Within r²SCAN, Y<sub>3</sub>MnPd<sub>12</sub> (P4/mmm, no. 123) is found to have a states at the Fermi level of 0.56 per eV per atom.

Zr<sub>2</sub>Co<sub>3</sub>Cu<sub>4</sub> (Fmmm, no. 69) was studied in r²SCAN, where its states at the Fermi level equals 0.56 per eV per atom.

NdMg (Pm-3m, no. 221) was studied in r²SCAN, where its states at the Fermi level equals 1.08 per eV per atom.

Within r²SCAN, La3Mg2Pt3In (Amm2) is found to have a states at the Fermi level of 0.67 per eV per atom.

Within r²SCAN, Zn<sub>3</sub>Al<sub>4</sub> (P6/mmm, no. 191) is found to have a states at the Fermi level of 0.34 per eV per atom.

Within r²SCAN, Rh2HfGa (P4/mmm) is found to have a states at the Fermi level of 0.36 per eV per atom.

Within r²SCAN, Sc<sub>2</sub>ZrRu<sub>3</sub> (P-3m1, no. 164) is found to have a states at the Fermi level of 0.53 per eV per atom.

ScTaSn (P4/nmm, no. 129) was studied in r²SCAN, where its states at the Fermi level equals 0.63 per eV per atom.